DFT results

| Formula | Symmetry | System | Theory | Remark | E_surf [J/m2] | measured |
|---|---|---|---|---|---|---|
| orthorhombic HfZrO4 | Pmmn, orthorhombic | (100) surface plane, 3.5 Å film | MACE-MPA-0 (machine-learned potential) | - | 0.82 | - |
| body-centered cubic Mo | - | (110) surface plane, 4.4 Å film | LDA | - | 3.12 | Mo (Im-3m): mean surface energy 1.96 J/m² (solid at melting point) |
| monoclinic Ni3Ga4 | C2/m, monoclinic | (001) surface plane, 4.6 Å film | PBE | - | 1.00 | - |
| orthorhombic FeB4 | - | (010) surface plane, 7.9 Å film | PBEsol | - | 3.90 | - |
| orthorhombic WMo | Cmmm, orthorhombic | (010) surface plane, 9.0 Å film | PBE | - | 3.03 | - |
| rhombohedral MgCdS2 | R-3m, rhombohedral | (11-20) surface plane, 15.2 Å film | r2SCAN | - | 0.86 | - |
| tetragonal Na3AsSe4 | P-42_1c, tetragonal | (100) surface plane, 11.1 Å film | PET-MAD-S 1.6+D3(BJ) (machine-learned potential) | - | 0.41 | - |
| cubic ReSTe | F-43m, cubic | (001) surface plane, 10.0 Å film | LDA | doubtful: it includes the strain energy of another functional's geometry | 0.83 | - |
| NiSi | Pmmn | (001) surface, 9.4 Å film | MACE-MPA-0 (machine-learned potential) | doubtful | 1.97 | - |
| orthorhombic Au2O3 | Fdd2, orthorhombic | (010) surface plane, 13.0 Å film | PBE | - | 1.08 | - |
| MgSc2GeO6 | P21/c | (010) surface, 10.6 Å film | rigid-ion Morse (force field) | - | 1.80 | - |
| orthorhombic TiNiSi2 | Pmmn, orthorhombic | (100) surface plane, 3.8 Å film | PBE | doubtful: it includes the strain energy of another functional's geometry | 1.33 | - |
| β-AuSe | C2/m, monoclinic | (010) surface plane, 5.6 Å film | PBEsol | - | 0.83 | - |
| Hf2Ga | I4/mcm | (101) surface, 8.3 Å film | PBEsol | doubtful: it includes the strain energy of another functional's geometry | 2.01 | - |
| GaAl2As3 | Imm2 | (100) surface, 6.0 Å film | PBEsol | - | 0.82 | - |
| tetragonal Cu2Sb | P4/nmm, tetragonal | (001) surface plane, 12.3 Å film | PET-OMat-S (machine-learned potential) | - | 0.56 | - |
| orthorhombic HfZrN | Pmn2_1, orthorhombic | (100) surface plane, 8.1 Å film | PET-OMAD-S (machine-learned potential) | - | 2.28 | - |
| rock-salt NbC | Fm-3m, cubic | (001) surface plane, 13.3 Å film | MEAM (force field) | - | 2.46 | NbC (Fm-3m): mean surface energy 2.35 J/m² |
| trigonal RuCo3Ni2 | P3m1, trigonal | (11-20) surface plane, 3.8 Å film | PET-OMat-S (machine-learned potential) | - | 2.51 | - |
| chalcopyrite CuAlTe2 | - | (110) surface plane, 10.8 Å film | r2SCAN | doubtful: it includes the strain energy of another functional's geometry | 0.41 | - |
| zinc-blende ZnSe | - | (110) surface plane, 12.2 Å film | PBE | - | 0.31 | surface energy 0.6 J/m² ((110) face, fracture energy, fracture experiments) |
| orthorhombic TiRuO4 | Cmmm, orthorhombic | (100) surface plane, 12.9 Å film | WC | doubtful: it includes the strain energy of another functional's geometry | 1.12 | - |
| orthorhombic Hf2NbN3 | Cmcm, orthorhombic | (001) surface plane, 8.9 Å film | LDA | doubtful: it includes the strain energy of another functional's geometry | 1.87 | - |
| vacancy-ordered double perovskite Cs2SnI6 | - | (111) surface plane, 20.0 Å film | r2SCAN | doubtful: it includes the strain energy of another functional's geometry | 0.06 | - |